First-principles data

| Crystal | Functional | Decimal logarithm of the specific contact resistivity in ohm cm² |
|---|---|---|
| substitutional As on Si site 1 (3 Ge and 1 Si neighbors) in layer 3 of the a-Ti0.50(Si,Ge)0.50/Si0.5Ge0.5 interface (sample 7) | a tunnelling model on r²SCAN (VASP, relaxed) | -9.51 |
| substitutional Se on Si site 1 (2 Ge and 2 Si neighbors) in layer 5 of the a-Ti0.50(Si,Ge)0.50/Si0.5Ge0.5 interface (sample 2) | a tunnelling model on r²SCAN (VASP, relaxed) | -9.50 |
| wide sample 3 of the S-doped a-Ti0.50(Si,Ge)0.50/Si0.5Ge0.5 junction (dopant in place of Ge at film site 1, 5 Ti + 1 Ge coordination) | a tunnelling model on r²SCAN (VASP, unrelaxed) | -9.00 |
| As at film void site 3 (neighbors Ti ×2, Si ×6) in a-Ti0.50Si0.50/Si contact stack sample #6 | a tunnelling model on HSE06+SOC | -9.10 |
| boron dopant replacing silicon at site 2 of atomic plane 3 (coordinated by 4 Si) at the interface between silicon and amorphous Ti0.50Si0.50, sample 10 | a tunnelling model on HSE06 (our DFT code, unrelaxed) | -9.06 |
| substitutional P on Si site 2 (1 Ge and 3 Si neighbors) in layer 3 of the a-Ti0.50(Si,Ge)0.50/Si0.5Ge0.5 interface (sample 4) | a tunnelling model on r²SCAN (VASP, relaxed) | -9.18 |
| Al for Si in plane 5 (site 3, with 4 Si as neighbours) at a contact of amorphous Ti0.50Si0.50 on Si, wide sample 3 | a tunnelling model on HSE06 (VASP, unrelaxed) | -8.79 |
| boron dopant replacing silicon at site 1 of atomic plane 3 (coordinated by 4 Si) at the interface between silicon and amorphous Ni0.50Si0.50, sample 1 | a tunnelling model on r²SCAN (VASP, relaxed, k points: 4) | -9.34 |
| Ga for Si in the film (site 5, with 6 Ti and 3 Si as neighbours) at a contact of amorphous Ti0.50Si0.50 on Si, sample 2 | a tunnelling model on r²SCAN (VASP, relaxed) | -8.55 |
| Se at film void site 1 (neighbors Ti ×2, Si ×4) in a-Ti0.50Si0.50/Si contact stack sample #11 | a tunnelling model on r²SCAN (VASP, relaxed) | -9.25 |
| Sb_Si defect coordinated to 2 Ti and 2 Si at site 2 in plane 1 of Si/a-Ti0.50Si0.50 junction sample 10 | a tunnelling model on r²SCAN (VASP, unrelaxed) | -9.48 |
| S substituting for Ge on the film side of the interface between Ge and amorphous Ti0.50Ge0.50 (sample 2, site 7, coordinated by 4 Ti and 1 Ge) | a tunnelling model on HSE06+SOC | -9.11 |
| Si-site Ga at the junction of amorphous Ti0.50(Si,Ge)0.50 with Si0.5Ge0.5 (wide sample no. 3, plane 5, site no. 3, local environment: 1 Ge, 3 Si) | a tunnelling model on HSE06+SOC | -9.16 |
| Ga for Si in plane 2 (site 2, with 2 Ge and 2 Si as neighbours) at a contact of amorphous Ni0.50(Si,Ge)0.50 on Si0.5Ge0.5, sample 1 | a tunnelling model on HSE06+SOC | -9.17 |
| P for Si in plane 2 (site 4, with 4 Si as neighbours) at a contact of amorphous Pt0.50Si0.50 on Si, sample 2 | a tunnelling model on r²SCAN (VASP, relaxed) | -9.23 |
| phosphorus dopant replacing silicon at site 3 of atomic plane 3 (coordinated by 4 Si) at the interface between silicon and amorphous Co0.50Si0.50, sample 2 | a tunnelling model on r²SCAN (our DFT code, unrelaxed) | -9.39 |
| B for Si in plane 4 (site 1, with 2 Ge and 2 Si as neighbours) at a contact of amorphous Ti0.50(Si,Ge)0.50 on Si0.5Ge0.5, sample 14 | a tunnelling model on r²SCAN (VASP, unrelaxed) | -9.40 |
| tin dopant replacing silicon at site 1 of atomic plane 4 (coordinated by 4 Si) at the interface between silicon and amorphous Zr0.50Si0.50, sample 2 | a tunnelling model on HSE06+SOC | -9.01 |
| S_Si defect coordinated to 6 Ti and 2 Si at site 3 in plane 1 of Si/a-Ti0.50Si0.50 junction sample 11 | a tunnelling model on r²SCAN (VASP, relaxed) | -9.10 |
| Sb for Si in plane 1 (site 1, with 2 Pt and 2 Si as neighbours) at a contact of amorphous Pt0.50Si0.50 on Si, sample 2 | a tunnelling model on r²SCAN (VASP, relaxed) | -8.95 |
| Sb-doped a-Ti0.50(Si,Ge)0.50/Si0.5Ge0.5 contact (sample 6, dopant on Ge site 3 in plane 4, with 1 Ge and 3 Si neighbors) | a tunnelling model on r²SCAN (VASP, relaxed, spin orbit: False) | -9.45 |
| Ga substituting for Si on the film side of the interface between Si and amorphous Ni0.50Si0.50 (sample 3, site 10, coordinated by 7 Ni and 2 Si) | a tunnelling model on HSE06+SOC | -9.17 |
| indium dopant replacing silicon at site 1 of atomic plane 2 (coordinated by 4 Si) at the interface between silicon and amorphous Ti0.33Si0.67, sample 2 | a tunnelling model on HSE06+SOC | -8.82 |
| In for Si in plane 4 (site 1, with 1 Ge and 3 Si as neighbours) at a contact of amorphous Ti0.50(Si,Ge)0.50 on Si0.5Ge0.5, sample 3 | a tunnelling model on r²SCAN (VASP, relaxed, spin orbit: False) | -9.35 |